With DFT (PBEsol), we obtain for a (11-20) slab of NbCrAlC [#187] (4.5 Å slab) an E_vac − E_F of 3.84 eV.